| Compound | Symmetry | Case | Method | Remark | Result | lab value |
|---|---|---|---|---|---|---|
| Se4SnZn2 | #82 | - | HSE06 | - | theoretical smallest valence-to-conduction band gap at the same k-point 1.796 eV | - |
| HfNi6Sn | P4/mmm | - | PET-OMat-S (machine-learned potential) | - | frequency of the lowest Γ-point optical mode (negative values denote imaginary frequencies) 113.2 cm⁻¹ | - |
| CaINSr | #186 | - | PBEsol | - | mean atomic volume 24 Å³/atom | - |
| Al2As3In4Sb3 | #156 | - | rev-vdW-DF2 | - | mean atomic volume 31 Å³/atom | - |
| Na2Sb2Th | #164 | - | HISS+SOC | - | theoretical bandgap 1.0 eV | - |
| Pd5SSc | #123 | - | PBEsol | - | heat of formation -0.6 eV atom⁻¹ | - |
| tricobalt nitride | #182 | +1.5% uniaxial deformation along [0001] | PBEsol | - | mean atomic volume 9 Å³/atom | - |
| Au5SbZr | #123 | - | PET-MAD-S 1.6 (machine-learned potential) | - | elastic modulus C11 100.0 GPa; elastic modulus C12 101.4 GPa; elastic modulus C13 90.21 GPa; elastic modulus C33 129.6 GPa; elastic modulus C44 15.54 GPa | - |
| PtAuIn2 | P-3m1 | - | WC | - | density of states N(E) averaged over approximately EF ± 0.2 eV 0.383 states/eV per atom; average Fermi velocity 9.637 10⁵ m/s | - |
| In3Pd | #63 | - | SG4 | doubtful: it relaxed to a cell whose proportions differ from the given one's by over 8% | density of states N(E) averaged over approximately EF ± 0.2 eV 0.339 states/eV per atom | - |
| CGe5 | #4 | uniaxially strained by +4.5% along [010], zero transverse strain | PET-MAD-S 1.6 (machine-learned potential) | - | frequency of the lowest Γ-point optical mode (negative values denote imaginary frequencies) 52.24 cm⁻¹ | - |
| Ta4GeSi7 | Pmm2 | on the lattice of W4GeSi7 | PBEsol | - | bulk resistivity at room temperature 9 micro-ohm cm | - |
| Bi4SSeTe4 | #10 | - | SCAN+rVV10 | - | mean atomic volume 32 Å³/atom | - |
| GeNiPd | #129 | - | r²SCAN | - | mean atomic volume 13 Å³/atom | - |
| Ag2PbSSiTe3 | #8 | - | HSE06 | - | frequency of the lowest Γ-point optical mode (negative values denote imaginary frequencies) 14.40 cm⁻¹ | - |
| zinc-blende MgSe | F-43m | +3% biaxial strain in the (110) plane | r²SCAN | - | calculated density 3.161 g/cc; mean nearest-neighbour distance 2.590 Å; minimum first-shell distance around Se 2.590 Å; longest Se–neighbour distance in the first coordination sphere 2.619 Å; εzz (z normal to the (110) plane) -2.340 % | unstrained MgSe (phase not stated): density = 4.21 g/cm³ |
| Al5As4In2P3 | #160 | - | r²SCAN+D3(BJ) | - | mean atomic volume 23 Å³/atom | - |
| D0a NbNi3 | - | +1% uniaxial deformation along [010] | PBEsol | - | frequency of the lowest Γ-point optical mode (negative values denote imaginary frequencies) 145.5 cm⁻¹ | - |
| AlAu2GaO4 | #51 | - | HSE06 | - | theoretical smallest valence-to-conduction band gap at the same k-point 1.492 eV | - |
| Cd5SSe3Te | I4mm | - | r²SCAN+SOC | - | theoretical bandgap 0.0 eV | - |
| SiGe3O8 | P2 | - | r²SCAN | - | total (electronic + ionic) dielectric constant 13 | - |
| PdRb2SSe | #12 | - | r²SCAN+D3(BJ) | doubtful | mh* (harmonic average over directions) 1.738 m_0 | - |
| Sc2In2YN5 | C2/m | - | PET-OMat-S (machine-learned potential) | - | compression modulus 165 GPa | - |
| Au2Cl4Zn | #82 | - | PBEsol | - | mh* (harmonic average over directions) 1.482 m_0; highest Γ-point phonon frequency of the simulation cell 275.9 cm⁻¹ | - |